Simulation summary

tetragonal Au2PdZn (I4/mmm, #139); r2SCAN; avg. Bader vol. (Pd): 15.7 Å³; avg. Bader vol. (Au): 18.3 Å³; avg. Bader vol. (Zn): 11.4 Å³